DFT results

rev-vdW-DF2 gives a bilayer of α-In2Se3 (fourfold side up) on α-In2Se3 (fourfold side down) in AbBcA BaCcB stacking (at +1% biaxial strain, sites lettered from the bottom, anions in capitals) (remark: not checked against measurements; sensitive to the choice of valence shells) a vertical distance between the nearest atomic planes of adjacent layers of 2.892 Å.
LDA predicts that an antiparallel bilayer of HfSe2 in AbC AcB stacking (at -4% biaxial strain, sites lettered from the bottom, anions in capitals) (remark: not checked against measurements; rough, as the gap is nearly or fully closed) has a vertical distance between the nearest atomic planes of adjacent layers of 2.946 Å, a potential step (top vacuum minus bottom vacuum) of 29.5 mV, an interlayer shear mode of rigid layers of 11.9 cm⁻¹, a layer-breathing mode (LBM) frequency for rigid layers of 30.1 cm⁻¹ and a difference in mean electrostatic potential at the atomic sites (upper layer minus lower) of 4.0 mV.
rev-vdW-DF2 predicts that a parallel-aligned van der Waals bilayer of WSi2N4 with an AbBcBbA bottom layer and a BcCaCcB top layer (stacking notation starts at the bottom, capitals mark anions) (remark: not checked against measurements; sensitive to the choice of valence shells) has a vertical distance between the nearest atomic planes of adjacent layers of 2.999 Å.
LDA gives untwisted double-layer WSe2 with staggered AbA BcB stacking order (2 GPa out-of-plane compression, bottom-to-top site notation, anions capitalized) (remark: not checked against measurements) a vertical distance between the nearest atomic planes of adjacent layers of 2.880 Å, a potential step (top vacuum minus bottom vacuum) of -95.6 mV, an interlayer shear mode of rigid layers of 21.7 cm⁻¹, a layer-breathing mode (LBM) frequency for rigid layers of 35.6 cm⁻¹, an energy spacing between the highest and second-highest valence bands at K of 116 meV and a difference in mean electrostatic potential at the atomic sites (upper layer minus lower) of -91.4 mV.
optB86b-vdW gives a vdW heterojunction of 1L SnS2 on 1L H-MoTe2 with antiparallel AbA-BaC stacking order (bottom-up stacking notation, uppercase anions, strained into a commensurate 1×1 cell) (remark: not checked against measurements; rough, as the gap is nearly or fully closed; sensitive to the choice of valence shells) a vertical distance between the nearest atomic planes of adjacent layers of 3.133 Å.
optB86b-vdW predicts that R-type (parallel) bilayer InSe with the stacking sequence AbbA BccB (4 GPa out-of-plane compression, bottom-to-top site notation, anions capitalized) (remark: not checked against measurements; sensitive to the choice of valence shells) has a vertical distance between the nearest atomic planes of adjacent layers of 2.560 Å.
optB86b-vdW predicts that a bilayer of WSSe (S-W-Se from the bottom) on MoSSe (S-Mo-Se from the bottom) in AbA BaB stacking (bottom-up stacking notation, uppercase anions, strained into a commensurate 1×1 cell) (remark: not checked against measurements; sensitive to the choice of valence shells) has a vertical distance between the nearest atomic planes of adjacent layers of 3.133 Å.
optB86b-vdW predicts that a parallel heterobilayer of ZrSe2 on GaSe with AbbA BcA stacking (bottom-up stacking notation, uppercase anions, strained into a commensurate 1×1 cell) (remark: not checked against measurements; sensitive to the choice of valence shells) has a vertical distance between the nearest atomic planes of adjacent layers of 3.093 Å.
LDA gives the AbA BaB configuration of single-layer MoSSe atop single-layer WSe2 with the S face of the S-Mo-Se sandwich in contact (bottom-up stacking notation, uppercase anions, strained into a commensurate 1×1 cell) (remark: not checked against measurements) a vertical distance between the nearest atomic planes of adjacent layers of 2.977 Å, a potential step (top vacuum minus bottom vacuum) of 556.6 mV, an interlayer shear mode of rigid layers of 19.9 cm⁻¹ and a layer-breathing mode (LBM) frequency for rigid layers of 32.5 cm⁻¹.
r2SCAN+rVV10 gives an antiparallel bilayer of BN in Ab Cb stacking (stacking notation starts at the bottom, capitals mark anions) a vertical distance between the nearest atomic planes of adjacent layers of 3.333 Å, an interlayer shear mode of rigid layers of 27.7 cm⁻¹ and a layer-breathing mode (LBM) frequency for rigid layers of 86.1 cm⁻¹.
LDA gives bilayer H-MoTe2 at 0° twist with the stacking sequence AbA BcB (8 GPa out-of-plane compression, bottom-to-top site notation, anions capitalized) (remark: not checked against measurements) a vertical distance between the nearest atomic planes of adjacent layers of 2.802 Å, a potential step (top vacuum minus bottom vacuum) of -138.0 mV, an interlayer shear mode of rigid layers of 33.8 cm⁻¹, a layer-breathing mode (LBM) frequency for rigid layers of 53.3 cm⁻¹, an energy spacing between the highest and second-highest valence bands at K of 194 meV and a difference in mean electrostatic potential at the atomic sites (upper layer minus lower) of -128.7 mV.
rev-vdW-DF2 predicts that a parallel bilayer of WSi2N4 on MoSi2N4 in AbBcBbA BcCaCcB stacking (bottom-up stacking notation, uppercase anions, strained into a commensurate 1×1 cell) (remark: not checked against measurements; sensitive to the choice of valence shells) has a vertical distance between the nearest atomic planes of adjacent layers of 2.997 Å.